formula & space group & theory & C$_{33}$ [GPa] & C$_{44}$ [GPa] & Voigt-Reuss-Hill Poisson ratio ν$_{VRH}$ & speed of sound (longitudinal, polycrystalline) [km s⁻¹] & polycrystalline transverse sound velocity [km s⁻¹] & Debye temperature (elastic) [K] \\
\hline
ScYAlN$_{3}$ & P-3m1 & GGA-PBEsol & 428.9 & 125.1 & 0.248 & 8.565 & 4.959 & 731.6 \\